Formula, Symmetry, Functional, Result
ZrSc3K3Te8, "R-3m, rhombohedral", r2SCAN+rVV10, Sc NQCC (absolute value) 3.26 MHz; highest nuclear quadrupole resonance frequency of scandium 0.660 MHz; electric field gradient Vzz at Zr -0.93 ×10²¹ V/m²; (Vxx − Vyy)/Vzz at the Zr site 0.00; Zr NQCC (absolute value) 3.94 MHz; highest nuclear quadrupole resonance frequency of zirconium 1.18 MHz
CsAuCl2, R-3m, r2SCAN+rVV10, Cl NQCC (absolute value) 34.7 MHz; highest nuclear quadrupole resonance frequency of chlorine 17.4 MHz
ScZrZn2, Cmcm, r2SCAN, Zr NQCC (absolute value) 9.26 MHz; highest nuclear quadrupole resonance frequency of zirconium 2.78 MHz; electric field gradient Vzz at Zn -1.17 ×10²¹ V/m²; (Vxx − Vyy)/Vzz at the Zn site 0.64; Zn NQCC (absolute value) 3.44 MHz; highest nuclear quadrupole resonance frequency of zinc 0.966 MHz
GaCuU, "P6_3/mmc, hexagonal", r2SCAN, Ga NQCC (absolute value) 11.2 MHz; highest nuclear quadrupole resonance frequency of gallium 5.60 MHz
IrLiB, "Fddd, orthorhombic", r2SCAN, B NQCC (absolute value) 1.19 MHz; highest nuclear quadrupole resonance frequency of boron 0.678 MHz
RbNiVS3, P21/m, r2SCAN, Ni NQCC (absolute value) 5.53 MHz; highest nuclear quadrupole resonance frequency of nickel 2.90 MHz; electric field gradient Vzz at V -2.51 ×10²¹ V/m²; (Vxx − Vyy)/Vzz at the V site 0.14; V NQCC (absolute value) 3.16 MHz; highest nuclear quadrupole resonance frequency of vanadium 0.676 MHz
V4CrCuO12, "C2, monoclinic", r2SCAN+U, Cr NQCC (absolute value) 3.63 MHz; highest nuclear quadrupole resonance frequency of chromium 1.83 MHz
PdZnCs2F6, "Fm-3m, cubic", r2SCAN, Zn NQCC (absolute value) 0.377 MHz; highest nuclear quadrupole resonance frequency of zinc 0.113 MHz; electric field gradient Vzz at F 13.0 ×10²¹ V/m²; (Vxx − Vyy)/Vzz at the F site 0.00
ScRbP2S7, "C2, monoclinic", r2SCAN+rVV10, Sc NQCC (absolute value) 5.35 MHz; highest nuclear quadrupole resonance frequency of scandium 1.13 MHz; electric field gradient Vzz at P 3.40 ×10²¹ V/m²; (Vxx − Vyy)/Vzz at the P site 0.15
CoFeYB2, "I-4m2, tetragonal", r2SCAN, Co NQCC (absolute value) 39.8 MHz; highest nuclear quadrupole resonance frequency of cobalt 8.52 MHz; electric field gradient Vzz at B 1.28 ×10²¹ V/m²; (Vxx − Vyy)/Vzz at the B site 0.21; B NQCC (absolute value) 1.25 MHz; highest nuclear quadrupole resonance frequency of boron 0.631 MHz
NaPt5Ge2, Immm, r2SCAN, Ge NQCC (absolute value) 48.2 MHz; highest nuclear quadrupole resonance frequency of germanium 7.69 MHz
In4Rh2LaSr, "Amm2, orthorhombic", r2SCAN, La NQCC (absolute value) 32.4 MHz; highest nuclear quadrupole resonance frequency of lanthanum 6.84 MHz
Cu2InGaO4, P-3m1, r2SCAN, In NQCC (absolute value) 56.8 MHz; highest nuclear quadrupole resonance frequency of indium 9.47 MHz; electric field gradient Vzz at Ga 4.84 ×10²¹ V/m²; (Vxx − Vyy)/Vzz at the Ga site 0.00; Ga NQCC (absolute value) 20.0 MHz; highest nuclear quadrupole resonance frequency of gallium 10.0 MHz
VB, "I4_1/amd, tetragonal", r2SCAN, B NQCC (absolute value) 0.131 MHz; highest nuclear quadrupole resonance frequency of boron 0.066 MHz
Ga4InIr3Ca2, "P-4m2, tetragonal", r2SCAN, In NQCC (absolute value) 126 MHz; highest nuclear quadrupole resonance frequency of indium 21.1 MHz
AlPt2Mg2, "Immm, orthorhombic", r2SCAN, Al NQCC (absolute value) 21.8 MHz; highest nuclear quadrupole resonance frequency of aluminum 6.25 MHz
CuPd3Ni2, "P4/mmm, tetragonal", r2SCAN, Cu NQCC (absolute value) 3.45 MHz; highest nuclear quadrupole resonance frequency of copper 1.72 MHz
Cs2ZrTe3, Cmcm, r2SCAN+rVV10, Zr NQCC (absolute value) 14.8 MHz; highest nuclear quadrupole resonance frequency of zirconium 4.04 MHz
LiRbGe2Cl6, "C2/c, monoclinic", r2SCAN+rVV10, Li NQCC (absolute value) 0.045 MHz; highest nuclear quadrupole resonance frequency of lithium 0.025 MHz; electric field gradient Vzz at Ge -10.4 ×10²¹ V/m²; (Vxx − Vyy)/Vzz at the Ge site 0.18; Ge NQCC (absolute value) 49.1 MHz; highest nuclear quadrupole resonance frequency of germanium 8.15 MHz
HgSrCsI5, "C2/c, monoclinic", r2SCAN+rVV10, Sr NQCC (absolute value) 36.7 MHz; highest nuclear quadrupole resonance frequency of strontium 6.10 MHz
PdGe4, "Ccce, orthorhombic", r2SCAN, Ge NQCC (absolute value) 9.85 MHz; highest nuclear quadrupole resonance frequency of germanium 1.60 MHz
Sr2InSn5, Immm, r2SCAN, In NQCC (absolute value) 124 MHz; highest nuclear quadrupole resonance frequency of indium 20.2 MHz
Bi2LaCs3O6, "P-3m1, trigonal", r2SCAN+rVV10, Bi NQCC (absolute value) 507 MHz; highest nuclear quadrupole resonance frequency of bismuth 84.5 MHz; electric field gradient Vzz at O 8.34 ×10²¹ V/m²; (Vxx − Vyy)/Vzz at the O site 0.08; O NQCC (absolute value) 5.16 MHz; highest nuclear quadrupole resonance frequency of oxygen 1.55 MHz
NbHfMg14, "Amm2, orthorhombic", r2SCAN, Nb NQCC (absolute value) 9.28 MHz; highest nuclear quadrupole resonance frequency of niobium 1.51 MHz